DFT results

Q: What does r2SCAN+rVV10 give for a (130)-oriented surface of hexagonal BaGe2 (space group P6/mmm)?
A: The γ_surf is 0.54 J/m2.

Task: estimate the r2SCAN+rVV10 result for a (101)-oriented surface of tetragonal LuPt2Si2 (space group I4/mmm).
Answer: γ_surf 1.65 J/m2

Task: estimate the r2SCAN meta-GGA result for the (11-22) surface of LaNiGe (space group P-6m2) (no spin).
Answer: γ_surf 1.12 J/m2

Q: What does GGA-PBE give for a (100)-oriented surface of tetragonal KAu4Sn2 (space group I4/mcm)?
A: The γ_surf is 0.32 J/m2.

Task: estimate the r2SCAN meta-GGA result for the (11-20) surface of Hf3Nb2Ga3 (space group P63/mcm).
Answer: γ_surf 2.43 J/m2

Q: What does r2SCAN+rVV10 give for a (0001)-oriented surface of trigonal Cs2PbB6O12 (space group P-3)?
A: The γ_surf is 0.09 J/m2.

Q: What does GGA-PBE give for a (110)-oriented surface of L12 ScIr3 (space group Pm-3m)?
A: The γ_surf is 2.27 J/m2.

Task: estimate the r2SCAN meta-GGA result for the (100) surface of LaNi4In (space group F-43m) (another cut, no spin).
Answer: γ_surf 1.54 J/m2

Task: estimate the r2SCAN+rVV10 result for the (001) surface of KSiHS (space group C2/m).
Answer: γ_surf 0.34 J/m2

Task: estimate the r2SCAN+rVV10 result for a (10-11)-oriented surface of Zr2SnC MAX phase.
Answer: γ_surf 2.08 J/m2

Task: estimate the GGA-PBE result for a (0001)-oriented surface of trigonal CsTa3Se6 (space group P-31m) (same facet, different termination) (remark: perhaps lowered by a distortion).
Answer: γ_surf 0.25 J/m2

Q: What does r2SCAN+rVV10 give for a (101)-oriented surface of monoclinic SnOBr2 (space group C2/m)?
A: The γ_surf is 0.14 J/m2.

Task: estimate the r2SCAN+rVV10 result for a (10-17)-oriented surface of rhombohedral Tl2O (space group R-3m).
Answer: γ_surf 0.31 J/m2

Q: What does r2SCAN+rVV10 give for a (001)-oriented surface of beta-BaCu2S2?
A: The γ_surf is 0.84 J/m2.

Q: What does r2SCAN meta-GGA give for a (112)-oriented surface of tetragonal PrNiSi (space group I4_1md) (spin-unpolarized)?
A: The γ_surf is 1.23 J/m2.

Q: What does r2SCAN meta-GGA give for a (131)-oriented surface of orthorhombic Ac2Ru2Al (space group Cmce)?
A: The γ_surf is 0.95 J/m2.